With r²SCAN, we obtain for Fe2Ga4Ge4MoW (I-42m) (remark: doubtful: it includes the strain energy of another functional's geometry) an energy of mixing from MoFeGa2Ge2 and WFeGa2Ge2 in the P-4m2 structure of -0.505 meV/atom.